First-principles data

triclinic Ga(OH)2F (space group #2) was studied in DFT-r2SCAN, where its vertical energy gap from the conduction band edge to the next band up equals 2.63 eV, its smallest separation ΔE_min to the next band for near-edge hole states equals 0.00 eV, its smallest principal effective mass of holes equals 1.64 m0, its maximum eigenvalue of the hole effective-mass tensor equals 40.8 m0, its absolute VBM offset between spin channels equals 0.00 eV and its energy separation between the highest and second-highest valence bands at the VBM k-point equals 0.10 eV.
Within r²SCAN+rVV10, K3Na(TeO3)2 (space group P-3) is found to have a vertical energy gap from the conduction band edge to the next band up of 1.49 eV, a smallest separation ΔE_min to the next band for near-edge hole states of 0.11 eV, a smallest principal effective mass of holes of 3.97 m0, a maximum eigenvalue of the hole effective-mass tensor of 13.36 m0, an absolute VBM offset between spin channels of 0.00 eV and an energy separation between the highest and second-highest valence bands at the VBM k-point of 0.29 eV.
orthorhombic ZnBeS2 (space group #26) was studied in DFT-r2SCAN, where its vertical energy gap from the conduction band edge to the next band up equals 0.68 eV, its smallest separation ΔE_min to the next band for near-edge hole states equals 0.12 eV, its smallest principal effective mass of holes equals 0.36 m0, its maximum eigenvalue of the hole effective-mass tensor equals 1.76 m0, its absolute VBM offset between spin channels equals 0.00 eV and its energy separation between the highest and second-highest valence bands at the VBM k-point equals 0.19 eV.
Within DFT-r2SCAN, tetragonal beryllium silicon nitride (BeSiN2) (space group #92) is found to have a vertical energy gap from the conduction band edge to the next band up of 0.57 eV, a smallest separation ΔE_min to the next band for near-edge hole states of 0.39 eV, a smallest principal effective mass of holes of 1.23 m0, a maximum eigenvalue of the hole effective-mass tensor of 2.23 m0, an absolute VBM offset between spin channels of 0.00 eV and an energy separation between the highest and second-highest valence bands at the VBM k-point of 0.45 eV.